Calculated properties

## Y$_2$AgAl$_8$ [P4/mmm, tetragonal], Vac$_{\mathrm{Y}}^{0}$ center, calculated in a cell of 33 atoms
PBEsol results
density of states within about 0.4 eV of the Fermi level: 0.332 states/eV per atom

## K3ScTa2O9 [P-3m1], W substituting for Ta, 25% W
r2SCAN results
density of states within about 0.4 eV of the Fermi level: 0.474 states/eV per atom